Simulation summary

MgCd3ZnTe5 in R3m, (11-20) surface, 4.5 Å film by PET-OMat-S+D3(BJ) (machine-learned potential) => E_surf 0.34 J m⁻²
K4Rb8AsP3 in Imm2, no. 44 by MACE-MPA-0 (machine-learned potential) => heat of formation -0.21 eV per atom
Au3Bi3In2 in Pmmm by HISS (remark: doubtful: it relaxed to a cell whose proportions differ from the given one's by over 8%) => density of states within about 0.4 eV of the Fermi energy 0.359 states/eV per atom
ZrScN2 in P4/mmm, no. 123, W on the Sc site, 10% W by DFT-PBEsol => density of states within about 0.4 eV of the Fermi energy 0.255 states/eV per atom
Sn3Se4 in R-3m, no. 166, neutral O interstitial defect, 28-atom cell, Se-rich by DFT-HSE06 (remark: doubtful: it includes the strain energy of another functional's geometry) => E_form -0.27 eV
Pb3Mg2S4Se in R-3m, no. 166 by PET-MAD-S 1.6 (machine-learned potential) (remark: without LO-TO splitting) => highest-frequency Γ mode without LO–TO splitting 329 cm-1
Sn4AgSb5 (001) surface in I4/mmm, no. 139, 15.0 Å film by DFT-r2SCAN => density of states within about 0.2 eV of the Fermi energy 0.412 states/eV per atom
GaCu2Mn in P4/mmm, no. 123, In on the Ga site, 1 in 8 by PBEsol+DMFT => largest long-lived d-shell local moment in the paramagnetic state 3.103 Bohr magnetons, instantaneous d-shell moment (maximum over sites) 3.332 Bohr magnetons
AgFeSc2 (110) surface in P4/mmm, no. 123, 8.8 Å film by DFT-HSE06 (remark: doubtful) => vacuum work function 3.71 eV
GaPd2La5 in Fmmm, no. 69, neutral vacant La site (14-fold site), 32-atom cell by DFT-HSE06 => density of states within about 0.4 eV of the Fermi energy 0.831 states/eV per atom
LiGeBiTe3 in P3m1 by LAK (remark: doubtful) => effective mass of electrons 0.26 m₀
Rh4Cu5 in I4/mmm, Al substituting for Cu (next to 4 Cu and 8 Rh), 1 in 15 by N12 (remark: doubtful: it includes the strain energy of another functional's geometry) => energy of substitution -1.71 eV